Computed values

Within r²SCAN+rVV10, RbTl2Fe3O6 [P21] is found to have a net magnetic moment of 0.0 μB/atom.